First-principles data

DFT-LDA run on Ga3AlN3Sb (space group P3m1) finished: E_form = -0.70 eV per atom
MACE-MPA-0 (machine-learned potential) run on hafnium germanate (space group P4/nbm) finished: bulk modulus K = 230 GPa [observed: HfGeO4 (I41/a): bulk modulus = 242 GPa]